Calculations on MgHfB4 [Pmmm] with DFT-PBE (remark: doubtful: it includes the strain energy of another functional's geometry) yield an energy of formation of -0.53 eV/atom.
With PBE+D3(BJ), we obtain for a two-dimensional crystal of BiSbTe3 [R3m] (3 ML) (remark: doubtful) an ionization energy of 4.80 eV.
Calculations on a neutral Mo vacancy in NbMoAlC [P-6m2] (32-atom cell, from the pure elements) with PET-OMat-S (machine-learned potential) yield a defect formation energy of 2.38 eV.
With DFT (LDA), we obtain for Al3InP2Sb2 [Fmm2] a hole mass (harmonic mean over directions) of 0.181 m_e.
With revPBE, we obtain for cubic ZrOS (remark: doubtful: it includes the strain energy of another functional's geometry) an energy of formation of -2.39 eV/atom.
With DFT-PBE, we obtain for Sn2Si3GeC4 [P3m1] an energy of formation of 0.28 eV/atom.
With rev-vdW-DF2, we obtain for Nb4AsP3 [C2] a density of states within about 0.4 eV of the Fermi level of 0.289 states/eV per atom.
Calculations on a two-dimensional crystal of CrCl3 with DFT-HSE06 yield a calculated band gap of 4.10 eV.
With DFT-PBEsol, we obtain for Li2CdSnGe2 (11-20) [R3m] (4.5 Å thick film) an ionization energy of 3.79 eV.
Calculations on a V_Cd^0 center in CdSiAs2 [R3m] (pure-element reservoirs, 28-atom supercell) with DFT-PBEsol yield a defect formation energy of 0.33 eV.
With DFT (LDA), we obtain for orthorhombic SrHfO3 (100) [Pnma] (11.5 Å thick film) an electron affinity of 2.18 eV.
Calculations on PtGe2 [Pnnm] with DFT-PBE yield a density of states within about 0.2 eV of the Fermi level of 0.339 states/eV per atom.
Calculations on the (100) surface of HfZrAs4 [Pmn21] (3.6 Å film) with DFT-PBE yield a work function of 4.43 eV.
Calculations on a V_W^0 center (site 1 of 2) in WSeS [C2/m] (24 atoms/cell) with DFT (LDA) yield a calculated gap between filled and empty levels of 0.088 eV.
Calculations on GeSi2 [P3m1] with DFT-PBEsol yield a calculated widest gap near the Fermi level of 0.500 eV and a calculated gap between filled and empty levels of 0.500 eV.
With optB88-vdW, we obtain for tetragonal WSi2 (100) (9.7 Å thick film) a work function of 5.13 eV. Experimentally, WSi2 (I4/mmm) has a work function of 4.7 eV (approximate mid-value of reported values).
Calculations on MgPbO3 (11-20) [R3c] (10.8 Å thick film) with DFT (LDA) yield a calculated band gap of 0.70 eV.
With DFT-PBEsol, we obtain for the (10-10) surface of NiFe [R-3m] (5.8 Å film) a density of states within about 0.2 eV of the Fermi level of 1.184 states/eV per atom, a spin polarisation near the Fermi level of -72.54 % and a largest spin moment on one atom of 2.904 μB.
With PET-OMat-S (machine-learned potential), we obtain for NbN [I41md] an energy of formation of -1.09 eV/atom. In the lab, NbN (phase not stated) shows a formation enthalpy of -236.4 kJ/mol, or -1.225 eV/atom (298.15 K).
With DFT-PBEsol, we obtain for AuCd [P-6m2] a density of states within about 0.2 eV of the Fermi level of 0.325 states/eV per atom and a mean Fermi velocity of 11.29 10⁵ m/s.
Calculations on CdGa4As4Se (11-20) [R3m] (4.1 Å thick film) with DFT-PBE yield a mean distance to the nearest neighbour of 2.439 Å, a distance between the film's outermost nuclei of 2.647 Å and a shortest distance between two atoms of 2.418 Å.
Calculations on a neutral Te interstitial in HgZnSeTe [R3m] (28-atom cell, from the pure elements) with DFT-PBEsol yield a defect formation energy of 1.90 eV.
With DFT-PBEsol, we obtain for I substituting for Te in alpha-GeTe [R3m] (1 in 16) a lattice constant a of 4.152 Å, a lattice constant c of 10.47 Å, a mean distance from the doped site to its 6 nearest neighbours of 3.079 Å and a change in volume per atom of 0.101 %.
Calculations on TiNbN2 [I41/amd] with DFT-PBEsol yield a density of states within about 0.4 eV of the Fermi level of 0.451 states/eV per atom.
With r2SCAN+rVV10, we obtain for TiTaSi4 [F222] a density of states within about 0.4 eV of the Fermi level of 0.258 states/eV per atom.
With DFT-PBEsol, we obtain for Zr3CN [R3c] a calculated band gap of 0.00 eV.
With DFT-PBE, we obtain for K4MnZnTe4 [I222] a mean distance from Zn to its 4 nearest neighbours of 2.726 Å.
With MACE-MPA-0 (machine-learned potential), we obtain for Al2SbAs [R3m] a volume of 26.4 Å³/atom.
With DFT-PBE, we obtain for an Al_In^0 center in InAlO3 [C2/m] (pure-element reservoirs, 30-atom supercell) (remark: doubtful: it includes the strain energy of another functional's geometry) a defect formation energy of -3.30 eV.
With DFT-r2SCAN, we obtain for HgLi3 (110) [Fm-3m] (6.9 Å thick film) a calculated band gap of 0.00 eV.
With DFT-PBE, we obtain for a Pt_Ir center in IrCuAl4 [R-3m] (site fraction 1/4) a density of states within about 0.4 eV of the Fermi level of 0.372 states/eV per atom.
With DFT-r2SCAN, we obtain for a V_In^0 center in L12 Ag3In (32 atoms/cell) (remark: doubtful) a density of states within about 0.4 eV of the Fermi level of 0.281 states/eV per atom.